First-principles data

A (11-20)-oriented surface of Ga5PAs3Sb [R3m, No. 160] (4.0 Å thick film) was studied in HSE, where its calculated lowest direct band-gap energy E_dir equals 2.396 eV.
Within GGA-PBEsol, Al3InP3Sb [Pm, No. 6] (remark: doubtful) is found to have a static dielectric constant ε0 of 12.5.
A (0 0 1)-oriented surface of Ru2Cr [C2/m, No. 12] (12.0 Å thick film) was studied in LDA (remark: doubtful: it includes the strain energy of another functional's geometry), where its surface energy σ equals 3.77 J/m2.
A (0 1 0)-oriented surface of BiWSc2O8 [Cmmm, No. 65] (6.9 Å thick film) was studied in r²SCAN, where its surface energy σ equals 0.56 J/m2.
Within rSCAN, Zr3Ti3GaBi2 [P-62m] is found to have a formation enthalpy of -0.50 eV per atom.
Within mTASK, ZrSe [I41md, No. 109] is found to have an absorption edge at α = 10 μm⁻¹ of 0.842 eV, a R(589 nm) of 45.45 %, a real refractive index (589 nm) of 3.250, a real refractive index (193 nm) of 2.348 and a k at 193 nm of 1.691.
Within HSE, Sn4CdTe5 [I4/m, No. 87] is found to have a calculated VBM–CBM gap of 0.00 eV.
A neutral Rh-on-Ni antisite in Rh3Ni [Pmmm] (32-atom cell, Rh-rich) was studied in GGA-PBEsol (remark: doubtful: the cells may differ in a second way, such as a distortion that only some of them made, so their differences needn't come from the stated change), where its energy of formation equals 0.13 eV.
Within r²SCAN, Ag2SiTe3 [Cm, No. 8] is found to have a V/N of 30.5 A^3/atom.
Within mBEEF, a neutral Cr-site vacancy (V_Cr) in HfCrCN [Cm, No. 8] (supercell of 32 atoms) (remark: doubtful: the moment doesn't fit the electron count, so bands are partly filled on this k-mesh) is found to have a total spin magnetic moment of the cell of 2.502 Bohr magnetons and a maximum local spin moment of 2.667 Bohr magnetons.
A (100) film of PdAgF4 (about 11 Å thick ({110} on the underlying tetragonal axes), with Br for the outermost F) was studied in GGA-PBEsol, where its vacuum work function equals 5.43 eV.
Within r²SCAN, Mg5S3TeSe [Imm2, No. 44] is found to have a hole effective mass mh* harmonically averaged over directions of 0.422 m₀ and a formation energy referenced to the Immm phases of Mg5S3Se2 and Mg5S3Te2 of 12.53 meV per atom.
Within HSE, ZnPt2IrSc4 [R-3m, No. 166] is found to have a N(E) within ~0.4 eV of EF of 0.375 states/eV per atom.
Within HSE, a Br dopant on a Po site (Br_Po) in Al2HgPo4 [I-4, No. 82] (substitution level 1/20) (remark: doubtful: it includes the strain energy of another functional's geometry) is found to have a substitutional energy of -0.30 eV.
RhCuSrSb2 [P4/nmm, No. 129] was studied in GGA-PBEsol, where its N(E) within ~0.2 eV of EF equals 0.432 states/eV per atom.
Within MACE-MPA-0 (machine-learned potential), Ni16Rh3IrW4 [P-43m, No. 215] is found to have a shear modulus (VRH average) of 135.2 GPa, a Hill-averaged Young's modulus of 352.5 GPa, a highest Γ-point phonon frequency of the simulation cell of 399.3 cm-1, a formation energy referenced to the F-43m phases of WRhNi4 and WIrNi4 of -0.041 meV per atom, a Poisson's ratio (Hill) of 0.304 and a speed of sound (longitudinal, polycrystalline) of 6.190 km s⁻¹.
Within GGA-PBEsol, Al3Ga2P4As [Imm2, No. 44] is found to have a formation enthalpy of -0.47 eV per atom.
A (1 1 0)-oriented surface of Al5Ni4Rh [P4/mmm, No. 123] (8.2 Å thick film) was studied in HSE, where its vacuum work function equals 4.80 eV.
The (100) surface of YPdBC [P4/nmm] (5.6 Å film) was studied in GGA-PBEsol, where its N(E) within ~0.2 eV of EF equals 0.365 states/eV per atom.
A (100) film of In2Te (~9 Å thick, outermost In replaced by Au) was studied in HSE, where its N(E) within ~0.2 eV of EF equals 0.452 states/eV per atom.
Sn2V [I4/mcm, No. 140] was studied in PBEsol+DMFT, where its largest screened d-shell local moment in the paramagnetic phase equals 0.620 Bohr magnetons, its max. instantaneous d moment equals 2.009 Bohr magnetons and its quasiparticle mass enhancement equals 1.558.
Within r²SCAN, the (11-20) surface of YSiO [R-3m] (9.4 Å film) is found to have a surface energy σ of 1.47 J/m2.
Hg2ZnMgSeTe3 [Pmm2, No. 25] was studied in PBEsol+D3(BJ) (remark: doubtful: it includes the strain energy of another functional's geometry), where its formation energy referenced to the Pmm2 phases of MgZn3SeTe3 and MgHg3SeTe3 equals 7.909 meV per atom.
Within LAK, neutral Y on the Al site (Y_Al) in AlPd2Y [P63/mmc, No. 194] (supercell of 32 atoms) is found to have a N(E) within ~0.4 eV of EF of 0.517 states/eV per atom.